methylated amorphous SiO2 as a model for SiOCH, with 2.8 Si–CH3 nm⁻² and 1.4 OH nm⁻², reaction O-H* + Ir(acac)3 → O-Ir(acac)2* + Hacac (Ir(acac)3 = tris(acetylacetonato)iridium) at a full inhibitor layer of (dimethylamino)trimethylsilane (bound by SiMe3(NMe2) + H* → SiC3H9* + C2H7N; 0.7 per nm²), 1.45 nm² supercell, gas pressure 10 Pa; transition-state theory on rev-vdW-DF2//r2SCAN+rVV10 (remark: not checked against measurements; crowded by its periodic images; one patch of a glass that a learned potential made; the product can fall back, so it assumes a further step that takes 1 s; the slab may have a lower form; with estimated vibrations); log10 of the net rate per site in s⁻¹, ignoring competing reactions (150 °C): -27.6; log10 of the net rate per site in s⁻¹, ignoring competing reactions (250 °C): -22.4; log10 of the net rate per site in s⁻¹, ignoring competing reactions (350 °C): -18.9